Calculated properties

C13H9N5O5Zn (space group #15)
functional: HSE
calculated direct band gap: 4.24 eV
calculated E_gap with SO coupling: 4.16 eV

F6LiMgSc (space group #102)
functional: HSE
calculated direct band gap: 9.17 eV
calculated E_gap with SO coupling: 9.17 eV

AgBr5 (space group #11)
functional: r²SCAN+rVV10
calculated direct band gap: 1.82 eV

SrBi2O3(TeO3) (space group R3)
functional: HSE
calculated direct band gap: 4.06 eV
calculated E_gap with SO coupling: 3.06 eV
calculated spin-orbit-corrected direct band-gap energy: 3.25 eV

CoNb3(PO4)6 (space group P1)
functional: HSE
calculated direct band gap: 3.31 eV

Nd2(C3H2O6)3·6H2O (space group R32)
functional: HSE
remark: 4f levels left out
calculated direct band gap: 5.85 eV

CdCl5CsMn (space group #15)
functional: HSE
calculated direct band gap: 4.45 eV

HgTl2Te (space group R-3m)
functional: r²SCAN+rVV10
calculated direct band gap: 1.14 eV
calculated E_gap with SO coupling: 0.00 eV